Calculated properties

## Ti2RuSi in Fm-3m
r2SCAN results
density: 6.41 g/cm³
energy above competing phases: 362 meV/atom
cohesive energy: 5.57 eV/atom
states at Fermi level: 1.21 per eV per atom

## Nb10O40PdSr8Tl4W in Pm
r2SCANh results
density: 6.06 g/cm³
energy above competing phases: 25 meV/atom

## SnZr2 in Pnma, spin polarisation off
r2SCAN results
density: 7.46 g/cm³
cohesive energy: 5.39 eV/atom
states at Fermi level: 0.777 per eV per atom

## NaO4SiY in Pnma
r2SCAN results
density: 3.70 g/cm³
energy above competing phases: -32 meV/atom
cohesive energy: 6.24 eV/atom

## BrCdI3InNa in Pnma
r2SCAN results
density: 4.79 g/cm³
cohesive energy: 2.33 eV/atom

## TiZnSb in P4/nmm
r2SCAN results
density: 6.72 g/cm³
cohesive energy: 3.07 eV/atom
states at Fermi level: 0.72 per eV per atom

## MoN3NbTi in R3
r2SCAN results
density: 7.61 g/cm³
energy above competing phases: -6 meV/atom
cohesive energy: 6.47 eV/atom
states at Fermi level: 0.04 per eV per atom

## Ba2S4Si in P21/m
r2SCAN+rVV10 results
density: 3.84 g/cm³
energy above competing phases: -39 meV/atom
cohesive energy: 5.00 eV/atom
expt.: Ba2S4Si (orthorhombic, Pnma): density = 3.936 g/cm³ (single crystal, X-ray density)

## AsIn4P3 in I-42m
r2SCAN+rVV10 results
density: 4.99 g/cm³
energy above competing phases: 2 meV/atom
cohesive energy: 3.39 eV/atom

## Al2FeGaMn2 in P4/mmm
r2SCAN results
density: 5.88 g/cm³
energy above competing phases: 19 meV/atom
cohesive energy: 3.78 eV/atom
states at Fermi level: 0.56 per eV per atom

## AlHf4N2 in Cmcm
r2SCAN+rVV10 results
density: 12.17 g/cm³
energy above competing phases: 72 meV/atom
cohesive energy: 7.00 eV/atom
states at Fermi level: 0.35 per eV per atom

## As5FeGdS36Sb17 in P1
r2SCAN+rVV10 results
density: 4.36 g/cm³
energy above competing phases: 33 meV/atom
cohesive energy: 3.40 eV/atom

## As4In5P in Cm
r2SCAN results
density: 5.39 g/cm³
energy above competing phases: 3 meV/atom
cohesive energy: 3.07 eV/atom

## PbSb2(AsPO7)2(PO4)2 in R-3
r2SCAN+rVV10 results
density: 4.27 g/cm³

## Cu2NaS6ScSrTi in P21
r2SCAN+rVV10 results
density: 3.85 g/cm³
energy above competing phases: 18 meV/atom
cohesive energy: 4.79 eV/atom

## BBr6I3Nd2 in P63/mcm
r2SCAN results
density: 3.84 g/cm³
energy above competing phases: 28 meV/atom

## CuGeHo3S7 in P63
r2SCAN results
density: 5.86 g/cm³
energy above competing phases: -6 meV/atom

## As2SiZn in P-4m2
r2SCAN results
density: 4.71 g/cm³
cohesive energy: 3.20 eV/atom
expt.: As2SiZn (chalcopyrite, I-42d): density = 4.7 g/cm³

## AsIn2O8V in Pmc21
r2SCAN results
density: 4.95 g/cm³
energy above competing phases: 12 meV/atom
cohesive energy: 4.85 eV/atom

## MoTeO6 in P21/c
r2SCAN results
density: 5.49 g/cm³
energy above competing phases: 14 meV/atom
cohesive energy: 4.60 eV/atom

## Ga14N16RhSi in Cm
r2SCAN results
density: 6.07 g/cm³
energy above competing phases: 115 meV/atom
cohesive energy: 4.51 eV/atom

## Cu2NS4 in P2/m
r2SCAN+rVV10 results
density: 3.62 g/cm³
energy above competing phases: 65 meV/atom
cohesive energy: 3.75 eV/atom
states at Fermi level: 0.32 per eV per atom

## Ca2Th2Ge3 in P213, no spin
r2SCAN results
density: 6.69 g/cm³
cohesive energy: 4.71 eV/atom

## YPtAu2 in Pmmn
r2SCAN results
density: 14.92 g/cm³
energy above competing phases: 26 meV/atom
cohesive energy: 4.98 eV/atom
states at Fermi level: 0.28 per eV per atom

## NbRbSe2 in Pnma
r2SCAN+rVV10 results
density: 4.96 g/cm³
energy above competing phases: 51 meV/atom
cohesive energy: 4.40 eV/atom

## PaV2Si2C in I4/mmm
r2SCAN results
density: 7.31 g/cm³
energy above competing phases: 336 meV/atom
cohesive energy: 5.79 eV/atom
states at Fermi level: 0.51 per eV per atom

## BClN2Sr2 in Pnma
r2SCAN results
density: 3.46 g/cm³
energy above competing phases: -33 meV/atom
cohesive energy: 5.15 eV/atom
expt.: BClN2Sr2 (orthorhombic): density = 3.48 g/cm³ (X-ray density)

## KTe2Tl in I4/mcm
r2SCAN+rVV10 results
density: 6.04 g/cm³
energy above competing phases: 6 meV/atom
cohesive energy: 2.73 eV/atom

## GeSnTh in Cmcm
r2SCAN results
density: 9.08 g/cm³
energy above competing phases: -28 meV/atom
cohesive energy: 5.02 eV/atom
states at Fermi level: 0.34 per eV per atom

## CaFeSb2 in P4/nmm
r2SCAN results
density: 5.72 g/cm³
cohesive energy: 3.46 eV/atom
states at Fermi level: 0.098 per eV per atom

## Lu15IrO24 in R-3
r2SCAN results
density: 9.58 g/cm³
energy above competing phases: 32 meV/atom
cohesive energy: 7.09 eV/atom

## GePd5Tl2 in Pbam
r2SCAN results
density: 12.41 g/cm³
cohesive energy: 3.86 eV/atom
states at Fermi level: 0.357 per eV per atom